DFT results

Compound; Space group; Method; Remark; ΔE_mix vs. I-4m2 CaRhFeP2 and I-4m2 CaRhFeAs2 [meV/atom]
As1 Ca1 Fe1 P1 Rh1; No. 5; hybrid DFT (HSE06); doubtful: it includes the strain energy of another functional's geometry; 0.179